First-principles data

compound, space group, case, theory, result
nickel monoaluminide (NiAl), "Pm-3m, No. 221", "vanadium diffusion by exchange with a vacancy, occupying the Al lattice site, associated with a missing Al atom", PBEsol on r²SCAN geometries, magnetic moment of V at the transition state 0.78 Bohr magnetons
zirconium (Zr), "P63/mmc, No. 194", "vanadium diffusion by exchange with a vacancy, occupying the Zr lattice site, associated with a missing Zr atom", r²SCAN, V magnetic moment in the lowest-energy configuration 2.46 Bohr magnetons; ΔV_rel (ground state) -17.0 Å^3; shortest V–Zr interatomic distance in the most stable configuration 3.03 Å